DFT results

When SrCdSbH [P3m1] (in the SrZnSbH lattice) is calculated with DD-r2SCANH, the calculated band gap is 1.81 eV.